DFT results

rev-vdW-DF2 run on splitting of adsorbed CH₃CHCH₂ into adsorbed CH₃CHCH and one hydrogen adatom on the silicon-terminated (10-11) plane of hexagonal MoSi₂ (remark: not checked against measurements) finished: reaction energy (each species adsorbed separately) = 0.09 eV